When KHoS2 in R-3m, rhombohedral is calculated with r2SCAN+rVV10, the distance between the nearest holmium and sulfur atoms is 2.74 angstrom and the distance between the nearest potassium and sulfur atoms is 3.16 angstrom.

We ran r2SCAN meta-GGA on Sc4MgIr5 in P4/mmm and found that its distance between the nearest magnesium and iridium atoms is 2.72 angstrom and its distance between the nearest scandium and iridium atoms is 2.73 angstrom.

We ran r2SCAN meta-GGA on TaMn2Ga5 in I4/mmm and found that its distance between the nearest manganese and gallium atoms is 2.61 angstrom and its distance between the nearest tantalum and gallium atoms is 2.72 angstrom.

We ran r2SCAN meta-GGA on Sc2Ir5Sb in Pbam, orthorhombic and found that its distance between the nearest scandium and iridium atoms is 2.69 angstrom, its distance between the nearest iridium and antimony atoms is 2.71 angstrom and its Ir–Ir nearest-neighbor distance is 2.74 angstrom.

When Cs3TbY2S6 in C2/m, monoclinic is calculated with r2SCAN+rVV10, the distance between the nearest terbium and sulfur atoms is 2.77 angstrom, the distance between the nearest yttrium and sulfur atoms is 2.77 angstrom and the distance between the nearest cesium and sulfur atoms is 3.46 angstrom.

When Ta3Ru2Pt in Cmmm, orthorhombic is calculated with r2SCAN meta-GGA, the distance between the nearest tantalum and ruthenium atoms is 2.71 angstrom and the distance between the nearest tantalum and platinum atoms is 2.84 angstrom.

When Li3PaZr2S6 in C2/m is calculated with r2SCAN meta-GGA, the distance between the nearest lithium and sulfur atoms is 2.59 angstrom, the distance between the nearest zirconium and sulfur atoms is 2.63 angstrom and the distance between the nearest protactinium and sulfur atoms is 2.70 angstrom.

We ran r2SCAN meta-GGA on Sr2Ir2AlSi in P4mm, tetragonal and found that its distance between the nearest iridium and silicon atoms is 2.40 angstrom, its distance between the nearest iridium and aluminum atoms is 2.49 angstrom, its distance between the nearest strontium and iridium atoms is 3.21 angstrom and its distance between the nearest strontium and aluminum atoms is 3.26 angstrom.

When LaCuGeN in P4/nmm, tetragonal is calculated with r2SCAN meta-GGA, the distance between the nearest germanium and nitrogen atoms is 1.90 angstrom, the distance between the nearest copper and germanium atoms is 2.39 angstrom and the distance between the nearest lanthanum and nitrogen atoms is 2.40 angstrom.

When FrRb5F6 in C2/m, monoclinic is calculated with r2SCAN meta-GGA, the distance between the nearest rubidium and fluorine atoms is 2.75 angstrom and the distance between the nearest francium and fluorine atoms is 2.99 angstrom.

When Rb2Sc2NpTe6 in C2/m, monoclinic is calculated with r2SCAN+rVV10, the distance between the nearest scandium and tellurium atoms is 2.94 angstrom, the distance between the nearest neptunium and tellurium atoms is 3.04 angstrom and the distance between the nearest rubidium and tellurium atoms is 3.60 angstrom.

We ran r2SCAN+rVV10 on In(SeO3)Cl in Pbca, orthorhombic and found that its distance between the nearest selenium and oxygen atoms is 1.69 angstrom, its distance between the nearest indium and oxygen atoms is 2.12 angstrom and its distance between the nearest indium and chlorine atoms is 2.54 angstrom.

When TlNpWO6 in Cm, monoclinic is calculated with r2SCAN+U, the distance between the nearest tungsten and oxygen atoms is 1.83 angstrom, the distance between the nearest neptunium and oxygen atoms is 1.96 angstrom and the distance between the nearest thallium and oxygen atoms is 2.65 angstrom.

We ran r2SCAN meta-GGA on BaPt2SbAs in P2_1/m, monoclinic and found that its distance between the nearest platinum and arsenic atoms is 2.55 angstrom, its distance between the nearest platinum and antimony atoms is 2.69 angstrom and its distance between the nearest barium and platinum atoms is 3.34 angstrom.

We ran r2SCAN meta-GGA on Al3RhS6 in R-3, rhombohedral and found that its distance between the nearest aluminum and sulfur atoms is 2.38 angstrom and its distance between the nearest rhodium and sulfur atoms is 2.40 angstrom.

When Cs2Rb3NpS6 in C2/m, monoclinic is calculated with r2SCAN+rVV10, the distance between the nearest neptunium and sulfur atoms is 2.49 angstrom, the distance between the nearest rubidium and sulfur atoms is 3.20 angstrom and the distance between the nearest cesium and sulfur atoms is 3.40 angstrom.

When ScRu5Al4 in P4/mmm, tetragonal is calculated with r2SCAN meta-GGA, the distance between the nearest ruthenium and aluminum atoms is 2.59 angstrom and the distance between the nearest scandium and ruthenium atoms is 2.73 angstrom.

When Ni6ZnSb in P-6m2, hexagonal is calculated with r2SCAN meta-GGA, the Ni–Ni nearest-neighbor distance is 2.45 angstrom, the distance between the nearest nickel and zinc atoms is 2.55 angstrom and the distance between the nearest nickel and antimony atoms is 2.57 angstrom.

We ran r2SCAN+U on CaFeZrNbO7 in C2/c and found that its distance between the nearest iron and oxygen atoms is 1.86 angstrom, its distance between the nearest niobium and oxygen atoms is 1.89 angstrom, its distance between the nearest zirconium and oxygen atoms is 2.05 angstrom and its distance between the nearest calcium and oxygen atoms is 2.40 angstrom.

We ran r2SCAN meta-GGA on WNi5Ir6 in Immm, orthorhombic and found that its distance between the nearest nickel and iridium atoms is 2.57 angstrom and its distance between the nearest tungsten and iridium atoms is 2.63 angstrom.

We ran r2SCAN meta-GGA on CuZn11Mo12O48 in P1 and found that its distance between the nearest molybdenum and oxygen atoms is 1.72 angstrom, its distance between the nearest copper and oxygen atoms is 1.89 angstrom and its distance between the nearest zinc and oxygen atoms is 1.93 angstrom.

When MnTi2Te6 in P-3m1, trigonal is calculated with r2SCAN+rVV10, the distance between the nearest manganese and tellurium atoms is 2.69 angstrom and the distance between the nearest titanium and tellurium atoms is 2.77 angstrom.

We ran r2SCAN meta-GGA on YZn2Al in Cmcm, orthorhombic and found that its Zn–Zn nearest-neighbor distance is 2.51 angstrom, its distance between the nearest zinc and aluminum atoms is 2.67 angstrom and its distance between the nearest yttrium and zinc atoms is 2.98 angstrom.

When Cu2AsCl6 in C2/c is calculated with r2SCAN+U+rVV10, the distance between the nearest copper and chlorine atoms is 2.17 angstrom and the distance between the nearest arsenic and chlorine atoms is 2.21 angstrom.

We ran r2SCAN meta-GGA on Pt5ZnP in P4/mmm, tetragonal and found that its distance between the nearest platinum and phosphorus atoms is 2.43 angstrom and its distance between the nearest platinum and zinc atoms is 2.75 angstrom.

We ran r2SCAN+rVV10 on C10H2I2O2S2 in P2_1/c, monoclinic and found that its distance between the nearest carbon and hydrogen atoms is 1.08 angstrom, its distance between the nearest carbon and oxygen atoms is 1.23 angstrom, its C–C nearest-neighbor distance is 1.38 angstrom, its distance between the nearest carbon and sulfur atoms is 1.71 angstrom and its distance between the nearest carbon and iodine atoms is 2.06 angstrom.

When LiNb8O14 in Pbam, orthorhombic is calculated with r2SCAN meta-GGA, the distance between the nearest niobium and oxygen atoms is 1.95 angstrom and the distance between the nearest lithium and oxygen atoms is 2.66 angstrom.

When Sc2Co3Si4 in Cmce, orthorhombic is calculated with r2SCAN meta-GGA, the distance between the nearest cobalt and silicon atoms is 2.30 angstrom and the distance between the nearest scandium and cobalt atoms is 2.72 angstrom.

When Ni8GaSi2 in C2/m, monoclinic is calculated with r2SCAN meta-GGA, the distance between the nearest nickel and silicon atoms is 2.25 angstrom and the distance between the nearest nickel and gallium atoms is 2.37 angstrom.

We ran r2SCAN+rVV10 on Cs6H5Br in C2/m and found that its distance between the nearest cesium and hydrogen atoms is 3.01 angstrom and its distance between the nearest cesium and bromine atoms is 3.48 angstrom.

When Na2HfGe2O7 in P-1 is calculated with r2SCAN meta-GGA, the distance between the nearest germanium and oxygen atoms is 1.72 angstrom, the distance between the nearest hafnium and oxygen atoms is 2.03 angstrom and the distance between the nearest sodium and oxygen atoms is 2.32 angstrom.

When La3As2O7Br in P4_2/mnm, tetragonal is calculated with r2SCAN meta-GGA, the distance between the nearest arsenic and oxygen atoms is 1.76 angstrom, the distance between the nearest lanthanum and oxygen atoms is 2.36 angstrom and the distance between the nearest lanthanum and bromine atoms is 3.12 angstrom.